silicon-rich amorphous SiN:H containing 13 at.% hydrogen (modeled as Si<sub>52</sub>N<sub>56</sub>H<sub>16</sub>), one triplet O2 molecule, at rest in the lowest-energy site of one cell, centered 2.57 Å from the nearest atom of the pristine glass, shortest contact O–H 2.53 Å by r2SCAN+rVV10 (remark: the glass is a bond-switching model; the search can miss sites where the gas takes an electron or reacts) => guest harm. vib. freq. (highest, glass fixed) 1590 1/cm, harmonic vibrational frequency of the guest's 2nd highest mode with the glass atoms frozen 140 1/cm, guest harm. vib. freq. (3rd highest, glass fixed) 100 1/cm, 4th highest harmonic frequency of the guest (host atoms fixed) 90 1/cm, 5th highest harmonic frequency of the guest (host atoms fixed) 80 1/cm, 6th highest harmonic frequency of the guest (host atoms fixed) 50 1/cm
Ta [Im-3m], [1-10] step on the (110) surface, single-layer height, without reconstruction by RPBE on rescaled PBEsol geometries (remark: not checked against measurements; not resolved from the numerical error) => prefactor A of the repulsive energy per unit length A/w² between steps a distance w apart 42 meV Å
gas-phase formation of SiHCl<sub>2</sub>CH<sub>3</sub> and CH<sub>4</sub> from SiHCl(CH<sub>3</sub>)<sub>2</sub> and HCl by protonolysis by CCSD(T)//ωB97X-D3(BJ) (remark: the same calculation in ωB97M-V missed its lab check on activation energies) => H(TS) − H(separated reactants) at 298 K on the singlet (S = 0) surface 164.3 kJ mol⁻¹
gaseous As(NH2)(NHtBu)2⁺, doublet, cation of: aminobis(tert-butylamino)arsine by ωB97X-D3(BJ) => E<sub>ZPE</sub> 8.311 eV